At the vdW-DF-cx level, ReRh2 (Cmcm, No. 63) shows a density of states within about 0.2 eV of the Fermi energy of 0.641 states/eV per atom.
At the PBEsol level, TiPt2Ag (I4/mmm, No. 139) shows a ρ(300 K) of 9.4 micro-ohm cm.
According to GW (G₀W₀@HSE06), CsGaSe2 (C2/c) has a calculated band-gap energy of 4.41 eV.
According to r²SCAN, Nb2Co (I4/mcm, No. 140) (-1.5% isotropic strain within the (110) plane) (remark: without LO-TO splitting) has a highest Γ-point phonon frequency of 329 1/cm.
According to optPBE-vdW, Mn2AlGe (I4mm, No. 107) (ε = +2% along [110], all other strain components zero) (remark: doubtful: the average over energy may be far from the value at the Fermi level itself, and can even change the other way) has a density of states within about 0.2 eV of the Fermi energy of 0.721 states/eV per atom.
According to MACE-MPA-0 (machine-learned potential), ScTaN2O (Ima2, No. 46) (remark: doubtful) has an incompressibility of 225 GPa.
At the PET-MAD-S 1.6 (machine-learned potential) level, CsIrSe2 (P6_3/mmc, No. 194) shows an incompressibility of 60 GPa.
According to PBEsol, TaRh2 (P21/m) has a density of states within about 0.4 eV of the Fermi energy of 0.668 states/eV per atom.
At the PBEsol level, BeZnSi2Bi4 (I-4, No. 82) shows a volume of 28.4 A^3/atom.
According to PBEsol, CoAuNi (I4mm, No. 107) has a volume of 12.7 A^3/atom.
At the ωB97X level, NaMgBN2 (I-4m2) (-0.75% uniaxial strain along [001]) shows a calculated band-gap energy of 7.34 eV.
According to r²SCAN, CsK2H2F (Immm, No. 71) has a max. Γ phonon freq. (computed cell) of 820.9 1/cm.
According to mTASK, SnTe (P4_2/mmc, No. 131) (at the lattice parameters of PtTe) (remark: doubtful) has a density of states within about 0.2 eV of the Fermi energy of 0.399 states/eV per atom.
According to PET-MAD-S 1.6 (machine-learned potential), RuPb2 (I4/mcm, No. 140) (under an applied pressure of 3 GPa) has a lowest zone-centre optic mode frequency (negative when imaginary) of 58.17 1/cm.
According to ωB97X, Ag3Al2GaO6 (C2/m) has a calculated band-gap energy of 7.69 eV.
According to PET-OMAD-S (machine-learned potential), stannite Cu2ZnSiTe4 (I-42m) (remark: without LO-TO splitting) has a highest Γ-point phonon frequency of 342 1/cm.
According to r²SCAN, K2LiScI2Br4 (I4/m, No. 87) (+0.75% isotropic strain within the (110) plane) has a volume of 32.4 A^3/atom.
According to r²SCAN, CoAlGe (P4/nmm, No. 129) (-1% isotropic strain within the (110) plane) has an out-of-plane strain ε_⊥ for the (110) orientation of 0.736 %.
According to HSE06, AgCuAl2S4 (I-42m) has a calculated band-gap energy of 2.60 eV.
At the HSE06 level, PdCdF6 (R-3, No. 148) shows a calculated minimum direct band gap of 3.920 eV.
According to HSE06, RbZnSbCl6 (P312, No. 149) has a calculated band-gap energy of 4.21 eV.
At the WC level, Mo3Sb (Pm-3n, No. 223) shows a density of states within about 0.2 eV of the Fermi energy of 0.605 states/eV per atom.
According to BEEF-vdW, In3Ga (Pm-3m, No. 221) has a volume of 26.5 A^3/atom.
According to r²SCAN, ReAg8 (I4/mmm, No. 139) has a volume of 17.2 A^3/atom.
According to PET-OMat-S (machine-learned potential), ZrSnS4 (I-4, No. 82) (remark: without LO-TO splitting) has a highest Γ-point phonon frequency of 367 1/cm.
According to PBEsol, CaCrOTe (Pmn2_1, No. 31) has a net magnetization of 0.04 μB per atom.
According to optB86b-vdW, AgIn3Sb2Te2 (P-4m2, No. 115) has a formation enthalpy of -0.12 eV/atom.
According to PBEsol, HfTa2WO10 (P4mm, No. 99) (sheared by +5.4% between the [110] and [001] axes) has a strain energy E_s of 1.534 meV per atom and a shear stress σ_s of 0.979 GPa.
At the PBEsol level, AgMgBO3 (P-1, No. 2) shows a θ_D from the mean sound velocity of 417.9 K.
At the WC level, La3P2Te (Immm, No. 71) shows a lowest zone-centre optic mode frequency (negative when imaginary) of 68.32 1/cm.
According to PET-OMAD-S (machine-learned potential), Sr3Ag2Mg2P4 (P-3m1, No. 164) (+2% isotropic strain within the (10-10) plane) has a strain energy E_s of 6.094 meV per atom and an average in-plane stress (tensile positive) of 2.095 GPa.
According to HSE06, ZnSnSe3 (R-3) has a calculated minimum direct band gap of 1.278 eV.